Calculated properties

When the second transition state in the aqueous cleavage of the Si-O bond of Si(OH)F2-OH by acid hydrolysis with H3O⁺ (3 further explicit waters, etchant at 1 mol/L, associative path; at this point: H transfer) is calculated with B3LYP-D4/C-PCM, the Si-O bond distance (bond to the leaving group) is 1.688 angstrom and the magnitude of the imaginary wavenumber is 259 cm⁻¹.
When the third transition state in the aqueous cleavage of the Si-O bond of Si(OH)2-O in the ring Si(OH)2O(SiH2O)4 (a cluster model of SiO2) by H3PO4 (3 further explicit waters, etchant at 1 mol/L, associative path; at this point: Si-O breaks) is calculated with B3LYP-D4/C-PCM, the Si-O bond distance (bond to the leaving group) is 2.224 angstrom and the magnitude of the imaginary wavenumber is 86 cm⁻¹.
When the third transition state in the aqueous cleavage of the Si-O bond of Si(OH)3-OSi(OH)3 (a cluster model of SiO2) by HF with acetic acid (3 further explicit waters, etchant at 1 mol/L, its parts already together, associative path; at this point: Si-O breaks) is calculated with B3LYP-D4/C-PCM, the Si-O bond distance (bond to the leaving group) is 2.253 angstrom and the magnitude of the imaginary wavenumber is 127 cm⁻¹.
We ran B3LYP-D4/C-PCM on the first intermediate in the cleavage of the Si–O bond of the SiO2 cluster model Si(OSiH3)2F-OSiH3 by NH3 in aqueous solution (3 further explicit waters, etchant at 1 mol/L, associative path; at this point: adduct) and found that its Si-O bond distance (bond to the leaving group) is 1.654 angstrom, its Si–N distance to the incoming group is 1.928 angstrom and its angle between the newly formed bond and the leaving-group bond is 89 °.
We ran B3LYP-D4/C-PCM on the third transition state in the aqueous cleavage of the Si-O bond of SiF3-OSiH3 (a cluster model of SiO2) by water (helped by H2PO4⁻) (3 further explicit waters, etchant at 1 mol/L, associative path; at this point: H transfer) and found that its Si-O bond distance (bond to the leaving group) is 1.856 angstrom and its magnitude of the imaginary wavenumber is 302 cm⁻¹.
We ran B3LYP-D4/C-PCM on the second transition state in the aqueous cleavage of the Si-O bond of Si(OH)3-OGe(OH)3 (a cluster model of SiGe's oxide) by HF2⁻ (3 further explicit waters, etchant at 1 mol/L, associative path; at this point: H transfer) and found that its Si-O bond distance (bond to the leaving group) is 1.824 angstrom and its magnitude of the imaginary wavenumber is 524 cm⁻¹.
When the transition state in the aqueous cleavage of the Si-O bond of Si(CH3)3-OSiH3 (a cluster model of a low-k organosilicate) by H2F3⁻ (3 further explicit waters, etchant at 1 mol/L, direct path with no adduct; at this point: Si-F forms, Si-O breaks and 2 H transfers) is calculated with B3LYP-D4/C-PCM, the Si-O bond distance (bond to the leaving group) is 1.882 angstrom, the magnitude of the imaginary wavenumber is 168 cm⁻¹, the bond-forming Si–F distance is 2.078 angstrom and the forming bond–leaving group bond angle is 178 °.
We ran B3LYP-D4/C-PCM on the third transition state in the aqueous cleavage of the Si-O bond of Si(OSiH3)2F-OSiH3 (a cluster model of SiO2) by HF with acetic acid (3 further explicit waters, etchant at 1 mol/L, its parts already together, associative path; at this point: Si-O breaks) and found that its Si-O bond distance (bond to the leaving group) is 2.271 angstrom and its magnitude of the imaginary wavenumber is 146 cm⁻¹.
We ran B3LYP-D4/C-PCM on the TS2 structure on the Si–O cleavage pathway of Si(OSiH3)(OH)2-OSiH3 (a molecular model of SiO2) reacting with NH3 in water (3 further explicit waters, etchant at 1 mol/L, associative path; at this point: Si-O forms) and found that its Si-O bond distance (bond to the leaving group) is 1.714 angstrom, its magnitude of the imaginary wavenumber is 70 cm⁻¹, its bond-forming Si–O distance is 2.439 angstrom and its forming bond–leaving group bond angle is 78 °.
When the first transition state in the aqueous cleavage of the Si-O bond of Si(OH)2-O in the ring Si(OH)2O(SiH2O)3 (a cluster model of SiO2) by H3PO4 (3 further explicit waters, etchant at 1 mol/L, associative path; at this point: Si-O forms) is calculated with B3LYP-D4/C-PCM, the Si-O bond distance (bond to the leaving group) is 1.663 angstrom, the magnitude of the imaginary wavenumber is 118 cm⁻¹, the bond-forming Si–O distance is 2.242 angstrom and the forming bond–leaving group bond angle is 84 °.
When the first transition state in the aqueous cleavage of the Si-O bond of Si(OH)3-OTi(OH)3 (a cluster model of a silicate of Ti) by water (3 further explicit waters, in pure water, associative path; at this point: Si-O forms and H transfer) is calculated with B3LYP-D4/C-PCM, the Si-O bond distance (bond to the leaving group) is 1.685 angstrom, the magnitude of the imaginary wavenumber is 670 cm⁻¹, the bond-forming Si–O distance is 1.885 angstrom and the forming bond–leaving group bond angle is 88 °.
When the second intermediate in the aqueous cleavage of the Si-O bond of Si(OH)3-OAs(OH)2 (a cluster model of arsenic-doped oxide) by HF2⁻ (3 further explicit waters, etchant at 1 mol/L, associative path; at this point: adduct) is calculated with B3LYP-D4/C-PCM, the Si-O bond distance (bond to the leaving group) is 1.956 angstrom, the Si–F distance to the incoming group is 1.695 angstrom and the angle between the newly formed bond and the leaving-group bond is 177 °.
When the third transition state in the aqueous cleavage of the Si-O bond of Si(OH)2-O in the ring Si(OH)2O(Si(OH)2O)3 (a cluster model of SiO2) by HF with H3O⁺ (3 further explicit waters, etchant at 1 mol/L, its parts already together, associative path; at this point: H transfer) is calculated with B3LYP-D4/C-PCM, the Si-O bond distance (bond to the leaving group) is 1.847 angstrom and the magnitude of the imaginary wavenumber is 432 cm⁻¹.
When the first transition state in the aqueous cleavage of the Si-O bond of Si(OSiH3)2F-OSiH3 (a cluster model of SiO2) by H2O2 (keeping its O-O bond) (3 further explicit waters, etchant at 1 mol/L, associative path; at this point: Si-O forms and H transfer) is calculated with B3LYP-D4/C-PCM, the Si-O bond distance (bond to the leaving group) is 1.633 angstrom, the magnitude of the imaginary wavenumber is 351 cm⁻¹, the bond-forming Si–O distance is 1.936 angstrom and the forming bond–leaving group bond angle is 90 °.
When the second transition state of attack by aqueous H3PO4 with H3O⁺ on the SiO2 model cluster Si(OSiH3)(OH)2-OSiH3 (Si–O cleavage pathway) (3 further explicit waters, etchant at 1 mol/L, its parts already together, associative path; at this point: H transfer) is calculated with B3LYP-D4/C-PCM, the Si-O bond distance (bond to the leaving group) is 1.834 angstrom and the magnitude of the imaginary wavenumber is 551 cm⁻¹.
When the fifth transition state in the aqueous cleavage of the Si-O bond of SiF3-OSi(OH)3 (a cluster model of SiO2) by HF with H3PO4 (3 further explicit waters, etchant at 1 mol/L, its parts already together, associative path; at this point: Si-O breaks) is calculated with B3LYP-D4/C-PCM, the Si-O bond distance (bond to the leaving group) is 2.500 angstrom and the magnitude of the imaginary wavenumber is 38 cm⁻¹.
When the fourth transition state in the aqueous cleavage of the Si-O bond of SiF3-OSi(OH)3 (a cluster model of SiO2) by HF2⁻ (3 further explicit waters, etchant at 1 mol/L, associative path; at this point: Si-O breaks) is calculated with B3LYP-D4/C-PCM, the Si-O bond distance (bond to the leaving group) is 3.148 angstrom and the magnitude of the imaginary wavenumber is 44 cm⁻¹.
We ran B3LYP-D4/C-PCM on the intermediate in the aqueous cleavage of the Si-O bond of Si(OH)2-O in the ring Si(OH)2O(Si(OH)2O) (a cluster model of strained SiO2) by HF2⁻ (3 further explicit waters, etchant at 1 mol/L, associative path; at this point: adduct) and found that its Si-O bond distance (bond to the leaving group) is 1.861 angstrom, its Si–F distance to the incoming group is 1.691 angstrom and its angle between the newly formed bond and the leaving-group bond is 174 °.
We ran B3LYP-D4/C-PCM on the fourth transition state in the aqueous cleavage of the Si-O bond of Si(OH)F2-OSi(OH)3 (a cluster model of SiO2) by water (3 further explicit waters, in pure water, associative path; at this point: Si-O breaks) and found that its Si-O bond distance (bond to the leaving group) is 2.238 angstrom and its magnitude of the imaginary wavenumber is 119 cm⁻¹.
When gaseous Si(OEt)3 (name: triethoxosilicon) is calculated with ωB97X-D3(BJ), the center-to-ligand Si-O separation is 1.643 angstrom, the narrowest O–Si–O angle is 108 ° and the largest oxygen–silicon–oxygen bond angle is 109 °.
We ran B3LYP-D4/C-PCM on the second transition state in the aqueous cleavage of the Si-O bond of Si(C3H7)(OH)2-OSiH3 (a cluster model of a low-k film or a silane's monolayer) by OH⁻ (3 further explicit waters, etchant at 1 mol/L, associative path; at this point: Si-O breaks) and found that its Si-O bond distance (bond to the leaving group) is 2.245 angstrom and its magnitude of the imaginary wavenumber is 170 cm⁻¹.
We ran B3LYP-D4/C-PCM on the intermediate in the aqueous cleavage of the Si-O bond of SiF3-OSi(OH)3 (a cluster model of SiO2) by water (helped by F⁻) (3 further explicit waters, etchant at 1 mol/L, associative path; at this point: adduct) and found that its Si-O bond distance (bond to the leaving group) is 1.658 angstrom.
When the fourth transition state in the aqueous cleavage of the Si-O bond of SiF3-OSi(OH)2F (a cluster model of SiO2) by HF with H3O⁺ (3 further explicit waters, etchant at 1 mol/L, its parts already together, associative path; at this point: Si-O breaks) is calculated with B3LYP-D4/C-PCM, the Si-O bond distance (bond to the leaving group) is 2.979 angstrom and the magnitude of the imaginary wavenumber is 52 cm⁻¹.
When the first intermediate in the aqueous cleavage of the Si-O bond of SiF2-O in the ring SiF2O(SiH2O)2 (a cluster model of strained SiO2) by water (helped by H3PO4) (3 further explicit waters, etchant at 1 mol/L, associative path; at this point: adduct) is calculated with B3LYP-D4/C-PCM, the Si-O bond distance (bond to the leaving group) is 1.752 angstrom.
When the gas-phase [Si(CH3)3(OCH3)···Si(NH2)4]‡ transition state en route to Si(CH3)3(NHSi(NH2)3) + CH3OH (singlet path; second reactant: a molecular model of an amino group; surface modeled: silicon nitride) is calculated with ωB97X-D3(BJ), the interatomic distance R(Si-O) of the cleaving bond is 2.34 angstrom, the bond order (Mayer) of the Si–O bond undergoing cleavage is 0.31, the interatomic distance R(H-N) of the cleaving bond is 1.11 angstrom, the bond order (Mayer) of the H–N bond undergoing cleavage is 0.67, the r(Si–N) for the bond being formed is 1.86 angstrom and the Mayer bond order of the incipient Si···N bond is 0.80.
We ran B3LYP-D4/C-PCM on the first transition state in the aqueous cleavage of the Si-O bond of Si(OH)3-OH by acid hydrolysis with H3O⁺ (3 further explicit waters, etchant at 1 mol/L, associative path; at this point: Si-O forms and H transfer) and found that its Si-O bond distance (bond to the leaving group) is 1.769 angstrom, its magnitude of the imaginary wavenumber is 530 cm⁻¹, its bond-forming Si–O distance is 2.034 angstrom and its forming bond–leaving group bond angle is 176 °.
When the second transition state in the aqueous cleavage of the Si-O bond of Si(OSi(OH)3)(OH)2-OSi(OH)3 (a cluster model of SiO2) by F⁻ (3 further explicit waters, etchant at 1 mol/L, associative path; at this point: Si-O breaks) is calculated with B3LYP-D4/C-PCM, the Si-O bond distance (bond to the leaving group) is 2.384 angstrom and the magnitude of the imaginary wavenumber is 119 cm⁻¹.
We ran B3LYP-D4/C-PCM on the first transition state in the aqueous cleavage of the Si-O bond of Si(OH)F2-OH by HF2⁻ (3 further explicit waters, etchant at 1 mol/L, associative path; at this point: Si-F forms) and found that its Si-O bond distance (bond to the leaving group) is 1.611 angstrom, its magnitude of the imaginary wavenumber is 159 cm⁻¹, its bond-forming Si–F distance is 2.251 angstrom and its forming bond–leaving group bond angle is 86 °.
We ran B3LYP-D4/C-PCM on the third transition state in the aqueous cleavage of the Si-O bond of Si(OH)3-OSiH3 (a cluster model of SiO2) by two HF (3 further explicit waters, etchant at 1 mol/L, its parts already together, associative path; at this point: Si-O breaks) and found that its Si-O bond distance (bond to the leaving group) is 2.247 angstrom and its magnitude of the imaginary wavenumber is 146 cm⁻¹.
When transition state 1 of the Si(OSiH3)2(OH)-OSiH3 + OH⁻ reaction in water (Si–O scission, cluster model of SiO2) (3 further explicit waters, etchant at 1 mol/L, associative path; at this point: Si-O forms and 2 H transfers) is calculated with B3LYP-D4/C-PCM, the Si-O bond distance (bond to the leaving group) is 1.652 angstrom, the magnitude of the imaginary wavenumber is 197 cm⁻¹, the bond-forming Si–O distance is 2.111 angstrom and the forming bond–leaving group bond angle is 84 °.
We ran B3LYP-D4/C-PCM on the first intermediate in the aqueous cleavage of the Si-O bond of SiF3-OPO(OH)2 (a cluster model of phosphosilicate glass) by HF with H3O⁺ (3 further explicit waters, etchant at 1 mol/L, its parts already together, associative path; at this point: adduct) and found that its Si-O bond distance (bond to the leaving group) is 1.671 angstrom.
We ran B3LYP-D4/C-PCM on the SiF3-OSiH3 cluster model of SiO2 at the second transition state of Si–O cleavage by F⁻(aq) (3 further explicit waters, etchant at 1 mol/L, associative path; at this point: Si-O forms) and found that its Si-O bond distance (bond to the leaving group) is 1.682 angstrom, its magnitude of the imaginary wavenumber is 85 cm⁻¹, its bond-forming Si–O distance is 2.972 angstrom and its forming bond–leaving group bond angle is 75 °.